Formula; Case; Theory; Remark; Result
TiN(100) (clean surface); "reaction [C5H7O2]* + MoCp2H2 → H* + [C5H7O2]MoH(C5H5)2* (MoCp2H2 = bis(cyclopentadienyl)dihydridomolybdenum) at a full inhibitor layer of acetylacetone (enol) (bound by Hacac → C5H7O2* + ½ H2; 3.4 per nm²), surface cell area 1.78 nm²"; r²SCAN+rVV10; "not checked against measurements; a structure isn't fully relaxed; from a constrained structure, not a true saddle"; "transition-state energy relative to the separated reactants 5.55 eV; activation barrier from the adsorbed state 6.11 eV"
an isolated pair of neutral As and Sb atoms; lowest electronic state found, classical scattering by the repulsive part of the potential, by centre-of-mass energy; scalar-relativistic LDA; not checked against measurements; "transport cross-section σ_tr at E = 100 eV 4.68 Å²; transport cross-section σ_tr at E = 300 eV 3.00 Å²; transport cross-section σ_tr at E = 1000 eV 1.69 Å²; transport cross-section σ_tr at E = 3000 eV 0.882 Å²"
amorphous indium gallium zinc oxide with an atomic ratio of In:Ga:Zn = 3:1:2; "O atom (bonded to 2 In and 1 Ga; 2.32 Å from the defect) at an O vacancy (charge +2; the missing O was bonded to 1 In, 2 Ga and 1 Zn; nearest metals Zn at 2.0 Å, In at 2.1 Å, Ga at 2.2 Å, Ga at 2.3 Å and In at 3.7 Å)"; r2SCAN; "not checked against measurements; a learned potential made the glass; includes a lasting rearrangement of the glass; without the cell's charged background, about 0.2 eV higher per unit of positive charge; with the core hole its sign may differ"; "O 1s XPS binding energy shift (initial-state approximation) referenced to the mean of all O sites in the defect-free film 0.06 eV; initial-state O 1s core-level binding energy shift relative to the same atom in the defect-free structure 0.39 eV"
the gas-phase ion-pair formation e⁻ + GeMe2Br2 → GeMe2Br⁺ + Br⁻ + e⁻; -; r²SCAN-D4//ωB97X-D3(BJ); not checked against measurements; thermochemical reaction threshold ΔE(0 K) 7.21 eV
amorphous InGaZnO4 quenched at 3 K/ps; "H atom (neighbours Ga at 1.66 Å (which has 3 O), In at 2.04 Å (4 O); nearest O at 2.69 and 2.80 Å) at an O vacancy holding two H (charge +2; as one H on metal and a hydroxyl; the missing O was bonded to 1 In, 1 Ga and 1 Zn; nearest metals In at 2.0 Å, Ga at 2.0 Å, Zn at 2.5 Å, Zn at 2.9 Å and Ga at 2.9 Å)"; HSE06 on r²SCAN geometries; "such values missed their lab check, which had only other elements; a learned potential made the glass"; "C_Q(²H) 0.080 MHz; asymmetry parameter of the nuclear quadrupole interaction 0.04"
HI_ads on cobalt (0001); -; optB88-vdW//rev-vdW-DF2; the same calculation in rev-vdW-DF2 missed its lab check; ΔE_ads (negative for stable adsorption) -0.57 eV
(2×1)-reconstructed Si(100) surface with each dimer atom capped by one Cl; "C atom (in C6H10; bonded to 2 H and 2 C; one of 2 alike) of reacted 3-hexyne (turned into C6H10Cl (with Cl from the slab, on Si)), at a coverage of 0.85/nm²"; HSE06 ΔSCF on r²SCAN+rVV10 geometries; other products may be lower; binding energy E_b of the carbon 1s level with respect to the vacuum level of the surface without adsorbates (calibrated to one measured line) 290.10 eV
C6H6 adsorbed on Ru(10-11); supercell area of 1.59 nm²; r²SCAN+rVV10//rev-vdW-DF2; "not checked against measurements; a forced packing, past saturation"; E_ads per adsorbate at 3.2 nm⁻² (average, negative = bound) -1.94 eV